First-principles data

Si (Fd-3m, no. 227), interstitial C at the Frank partial of interstitial type, Burgers vector 1/3⟨111⟩, line along ⟨110⟩, fault plane (111), core structure: 5/7 ring, with every atom fourfold, one defect per 15.4 Å of line | HSE06 on r2SCAN geometries (remark: the same calculation in r2SCAN missed its lab check) | E_b to the dislocation (q = 0, E_b > 0 attractive) 2.70 eV
GaAs (F-43m, no. 216), Mg on Ga's site at the As core of the perfect 60° dislocation, Burgers vector 1/2⟨110⟩, line along ⟨110⟩, glide plane (111), core structure: glide set, with a 5/7 ring and a single period, one defect per 16.0 Å of line | DFT-r2SCAN (remark: this method missed its lab check in Si; includes the potential of a charged line, which depends on the cell) | E_b to the dislocation (q = -1, E_b > 0 attractive) 0.72 eV
Mo (Im-3m, no. 229), interstitial Cl at the 1/2⟨111⟩ 71° mixed dislocation, b = 1/2⟨111⟩, line direction ⟨111⟩, slip plane (110), defect spacing of 8.1 Å along the line | r2SCAN on PBEsol geometries (remark: this method missed its lab check in other metals) | dislocation binding energy E_b (E_b > 0 means attraction) 5.00 eV
SiC (P63mc), B on C's site at the Si core of the basal 90° Shockley partial, 4H polytype, Burgers vector 1/3⟨1-100⟩, line along ⟨11-20⟩, glide plane (0001), core structure: glide set, with the single-period reconstruction, one defect per 12.3 Å of line | dielectric-dependent r2SCAN hybrid on r2SCAN geometries (remark: the same calculation in r2SCAN missed its lab check in Si) | E_b to the dislocation (q = -1, E_b > 0 attractive) 0.97 eV
GaN (P63mc, no. 186), Si on Ga's site at the threading edge (a-type) dislocation, Burgers vector 1/3⟨11-20⟩, line along [0001], glide plane (1-100), core structure: 8 ring, one defect per 10.4 Å of line | dielectric-dependent r2SCAN hybrid on r2SCAN geometries (remark: the same calculation in r2SCAN missed its lab check in Si; the clean core has a lower form, which was corrected for) | E_b to the dislocation (q = +1, E_b > 0 attractive) 1.11 eV